DFT results

Q: What does DFT (PBEsol) give for the (100) surface plane of intermetallic Nb₄Pt [#12] (6.6 Å thick)?
A: The workfunction is 3.6 eV.

Task: estimate the vdW-DF-cx result for the (11-20) surface plane of intermetallic W₆Ag [#148] (11.9 Å thick).
Answer: workfunction 4.3 eV